Compound & Case & Functional & Remark & Result \\
\hline
elementary step SiHCl$_3$* + * → SiCl$_3$* + H* on Mo(321) & - & rev-vdW-DF2 & this method missed its lab check; the path may rise further; it probably has a faster way to split; only an estimate, as no saddle converged; further bonds break past the saddle & transition-state energy relative to the adsorbed reactant 0.16 eV; transition-state energy referenced to the vapor-phase reactant -0.72 eV \\
elementary step HCHO* + * → HCO* + H* on Rh(211) & - & RPBE//rev-vdW-DF2 & - & transition-state energy relative to the adsorbed reactant 0.23 eV; transition-state energy referenced to the vapor-phase reactant -0.60 eV \\
the reaction Ru(PhEt)(chd)* → Ru(PhEt)* + chd* on Ru(0001) precovered with 10.1 H per nm² & 1.59 nm² cell, PhEt: ethylbenzene, chd: 1,3-cyclohexadiene & optB88-vdW//rev-vdW-DF2 & the same calculation in rev-vdW-DF2 missed its lab check on clean surfaces' barriers; the search may have missed a lower arrangement of the layer; only an estimate, as no saddle converged & transition-state energy relative to the adsorbed reactant 3.57 eV; transition-state energy referenced to the vapor-phase reactant 2.05 eV \\
the reaction CH3CHCH* → CH2CHCH* + H* on Si-terminated C54-TiSi2(111) & - & r2SCAN+rVV10//rev-vdW-DF2 & the same calculation in rev-vdW-DF2 missed its lab check & transition-state energy relative to the adsorbed reactant 1.33 eV \\
CH$_3$CH* → CH$_3$C* + H* on Ni/Si-terminated NiSi(111) & - & r2SCAN+rVV10//rev-vdW-DF2 & the same calculation in rev-vdW-DF2 missed its lab check & transition-state energy relative to the adsorbed reactant 1.22 eV \\
elementary step CH$_2$OH* + * → CHOH* + H* on Ir(111) & - & rev-vdW-DF2 & this method missed its lab check & transition-state energy relative to the adsorbed reactant 0.43 eV \\
reaction SiClOH* → OH* + SiCl* on Mo/Si-terminated tetragonal MoSi2(110) & - & optB88-vdW//rev-vdW-DF2 & the same calculation in rev-vdW-DF2 missed its lab check & transition-state energy relative to the adsorbed reactant 0.89 eV \\
the reaction Co(tmeda)Cl2* → Co(CH3N(CH2)CH2CH2N(CH3)CH3)Cl2* + H* on Al/Co-terminated CoAl(110) & tmeda: tetramethylethylenediamine & rev-vdW-DF2 & this method missed its lab check & transition-state energy relative to the adsorbed reactant 0.60 eV; transition-state energy referenced to the vapor-phase reactant -1.45 eV \\